Computed values

TM predicts that a Sr-for-W substitution in beta-WP2 (1 in every 12 substituted) (remark: doubtful: it includes the strain energy of another functional's geometry) has an energy of substitution of 3.3 eV.
r²SCAN predicts that a (100)-oriented NiYGe2 surface (Cmcm) (6.1 Å slab) has a density of states within about 0.2 eV of the Fermi energy of 0.821 states/eV per atom.
LDA+SOC predicts that a neutral Al-on-Fe antisite defect (site 2 of 2) in Al4Fe8U (C2/m) (calculated in a cell of 26 atoms) (remark: doubtful) has a density of states within about 0.4 eV of the Fermi energy of 1.109 states/eV per atom, a total magnetization of the cell of 19.16 Bohr magnetons, a maximum local spin moment of 1.951 Bohr magnetons and a highest atom-resolved orbital moment mL in absolute value of 0.630 Bohr magnetons.
B1WC gives a neutral missing C atom in MnMgC2O6 (R-3) (calculated in a cell of 40 atoms) a calculated largest energy gap near the Fermi level of 2.119 eV, a calculated energy gap between occupied and unoccupied states of 0.000 eV, a total magnetization of the cell of 16 Bohr magnetons and a maximum local spin moment of 4.533 Bohr magnetons.
PBEsol+DMFT gives CoRhIrRu2 (C2/c) a largest screened d-shell local moment in the paramagnetic phase of 0.484 Bohr magnetons, a largest equal-time local magnetic moment of any d shell of 1.581 Bohr magnetons and a m*/m_band of 1.392.
r²SCAN predicts that a neutral missing Ga atom in GaAuSe2 (P42/m) (vs. pure elements, 32 atoms/cell) has an energy of formation of 3.7 eV.
HISS predicts that As substituting for Te (site 1 of 2) in Cd3Hg3S4Te2 (P3m1) (1 in 6) has a calculated energy gap between occupied and unoccupied states of 0.000 eV.
r²SCAN gives a (010)-oriented SnPb3Se4 surface (C2/m) (8.6 Å slab) a conduction band minimum below the vacuum level of 3.5 eV.